Calculated properties

At the r²SCAN level, the (110) surface of NbP (I41md) (4.7 Å film) shows a specific surface energy of 2.08 J/m^2.